A neutral iron vacancy (next to 2 Fe, 2 Mn and 8 Ni) in monoclinic Mn₂Fe₄PdNi₅ (space group P2/m) (24-atom simulation cell) was studied in HSE06, where its density of states within about 0.4 eV of the Fermi level equals 0.395 states/eV per atom, its spin polarisation near the Fermi level equals -43.17 %, its net spin moment of the cell equals 44.17 μB and its largest spin moment on one atom equals 3.965 μB.
orthorhombic HfWSi (space group Pnma) was studied in r2SCAN+SOC, where its density of states within about 0.4 eV of the Fermi level equals 0.347 states/eV per atom.
A neutral Pt vacancy (site 2 of 3) in Ba2Pt4NiGe3 (space group P-4m2) (30-atom cell) was studied in PBEsol, where its density of states within about 0.4 eV of the Fermi level equals 0.746 states/eV per atom.
Within HSE06, marcasite-type RuN₂ is found to have a density of states within about 0.4 eV of the Fermi level of 0.240 states/eV per atom.
Within PBEsol, Si substituting for Ga (site 1 of 5) in SrZn3Ga9 (space group C2/m) (5.56% Si) is found to have a density of states within about 0.4 eV of the Fermi level of 0.342 states/eV per atom.
Si substituting for As (site 2 of 4) in Ga3Al4N3As4 (space group Imm2) (12.5% Si) was studied in r2SCAN, where its density of states within about 0.4 eV of the Fermi level equals 0.112 states/eV per atom.
Within PBEsol, a neutral nitrogen vacancy (next to 2 Cr and 4 Ti) in monoclinic Ti₄CrCN₄ (space group C2/m) (30-atom simulation cell) (remark: not the ground state) is found to have a density of states within about 0.4 eV of the Fermi level of 0.433 states/eV per atom, a spin polarisation near the Fermi level of 3.68 %, a net spin moment of the cell of 4.481 μB and a largest spin moment on one atom of 1.846 μB.
Within HSE06+D3(BJ), a substitutional bromine impurity at the selenium site in trigonal W₃VS₇Se (space group P3m1) (substituted fraction x = 1/4) is found to have a density of states within about 0.4 eV of the Fermi level of 0.102 states/eV per atom, a spin polarisation near the Fermi level of 26.29 %, a net spin moment of the cell of 4.909 μB and a largest spin moment on one atom of 1.251 μB.
Within r2SCAN+SOC, orthorhombic Sc₂BiS (space group Pmmn) is found to have a density of states within about 0.4 eV of the Fermi level of 0.505 states/eV per atom.
LiMnPt2Sn2 (space group P-4m2) was studied in HSE06, where its density of states within about 0.4 eV of the Fermi level equals 0.415 states/eV per atom, its spin polarisation near the Fermi level equals -8.10 % and its largest spin moment on one atom equals 4.444 μB.
monoclinic Co₂AgSn₄ (space group C2/m) was studied in r2SCAN, where its density of states within about 0.4 eV of the Fermi level equals 0.579 states/eV per atom.
Ge substituting for As (site 2 of 3) in Sr2MgCu3As4 (space group P-4m2) (1 in 16) was studied in r2SCAN, where its density of states within about 0.4 eV of the Fermi level equals 0.172 states/eV per atom.
A substitutional palladium impurity at the cobalt site in Heusler FeCo₂Ga (substituted fraction x = 1/16) was studied in r2SCAN+rVV10, where its density of states within about 0.4 eV of the Fermi level equals 0.361 states/eV per atom, its spin polarisation near the Fermi level equals -3.96 %, its net spin moment of the cell equals 41.51 μB and its largest spin moment on one atom equals 3.009 μB.
Within PBEsol, tetragonal Ni₃Au (space group I4/mmm) is found to have a density of states within about 0.4 eV of the Fermi level of 1.515 states/eV per atom, a spin polarisation near the Fermi level of -58.58 % and a largest spin moment on one atom of 0.541 μB.
A substitutional lead impurity at the molybdenum site (site 2 of 4) in tetragonal W₃Mo₅ (space group P4mm) (substituted fraction x = 1/20) was studied in HSE06, where its density of states within about 0.4 eV of the Fermi level equals 0.376 states/eV per atom.
A neutral iridium vacancy (site 4 of 4) in tetragonal ZrTa₂Ir₉ (space group P4/mmm) (24-atom simulation cell) was studied in HSE06, where its density of states within about 0.4 eV of the Fermi level equals 0.409 states/eV per atom.
Within r2SCAN, a neutral copper vacancy in hexagonal Au₅Cu (space group P-62m) (36-atom simulation cell) is found to have a density of states within about 0.4 eV of the Fermi level of 0.312 states/eV per atom.
A neutral phosphorus vacancy in tetragonal Sr₂Pd₅P₂ (space group P4/mmm) (36-atom simulation cell) was studied in HSE06, where its density of states within about 0.4 eV of the Fermi level equals 0.278 states/eV per atom.
Within PBEsol, a neutral Cu-on-Ti antisite (14-fold site) in Ti2Ni2Cu2InAl (space group P-4m2) (32-atom cell) is found to have a density of states within about 0.4 eV of the Fermi level of 0.524 states/eV per atom.
Within HSE06, hexagonal Fe₆GaGe (space group P-6m2) is found to have a density of states within about 0.4 eV of the Fermi level of 0.410 states/eV per atom, a spin polarisation near the Fermi level of -38.20 % and a largest spin moment on one atom of 2.931 μB.
Within vdW-DF-C09, Mn substituting for Ti in 1T-TiSe2 (space group P-3m1) (1 in 9) is found to have a density of states within about 0.4 eV of the Fermi level of 0.362 states/eV per atom, a spin polarisation near the Fermi level of 0.28 %, a net spin moment of the cell of 2.902 μB and a largest spin moment on one atom of 2.971 μB.
monoclinic Mg₅Rh₆P (space group C2/m) was studied in r2SCAN, where its density of states within about 0.4 eV of the Fermi level equals 0.335 states/eV per atom.
A neutral Te vacancy (site 1 of 2) in Y4SiPTe2 (space group P2/m) (32-atom cell) was studied in PBEsol, where its density of states within about 0.4 eV of the Fermi level equals 0.375 states/eV per atom.
Within HSE06, a neutral platinum-on-silver antisite in orthorhombic MgPtPdAg (space group Pmmm) (32-atom simulation cell) is found to have a density of states within about 0.4 eV of the Fermi level of 0.336 states/eV per atom.
A neutral Ni-on-Pt antisite in RuPtNiAl3 (space group P4mm) (24-atom cell) was studied in HSE06, where its density of states within about 0.4 eV of the Fermi level equals 0.224 states/eV per atom.
A neutral zirconium vacancy (6-fold site) in tetragonal Zr₅TaGe₄ (space group P4/m) (30-atom simulation cell) was studied in PBEsol, where its density of states within about 0.4 eV of the Fermi level equals 0.639 states/eV per atom.
Within vdW-DF-C09, a substitutional antimony impurity at the molybdenum site in D019 MoCo₃ (space group P6₃/mmc) (substituted fraction x = 1/6) is found to have a density of states within about 0.4 eV of the Fermi level of 1.044 states/eV per atom, a spin polarisation near the Fermi level of -2.21 %, a net spin moment of the cell of 3.037 μB and a largest spin moment on one atom of 0.238 μB.
Within PBEsol, V2Cr3 (space group I4/mmm) is found to have a density of states within about 0.4 eV of the Fermi level of 0.746 states/eV per atom.
A substitutional niobium impurity at the tantalum site in hexagonal TaWSSe₃ (space group P-6m2) (substituted fraction x = 1/6) was studied in HSE06, where its density of states within about 0.4 eV of the Fermi level equals 0.335 states/eV per atom.
Within r2SCAN+rVV10, rhombohedral Ca₃La₂ (space group R-3m) is found to have a density of states within about 0.4 eV of the Fermi level of 1.258 states/eV per atom.
A substitutional tantalum impurity at the yttrium site in hexagonal Y₂CuGeBi (space group P6₃/mmc) (substituted fraction x = 1/12) was studied in r2SCAN+SOC, where its density of states within about 0.4 eV of the Fermi level equals 0.335 states/eV per atom.
Within PBEsol, tetragonal MnPtNi₂ (space group P4/mmm) is found to have a density of states within about 0.4 eV of the Fermi level of 1.108 states/eV per atom, a spin polarisation near the Fermi level of 20.62 % and a largest spin moment on one atom of 3.279 μB.